trigonal Tl6AsPO8 in P3 by LDA (remark: doubtful: it includes the strain energy of another functional's geometry) -> energy relative to the composition-weighted average of Tl3PO4 and Tl3AsO4 in their P63 forms -0.489 meV/atom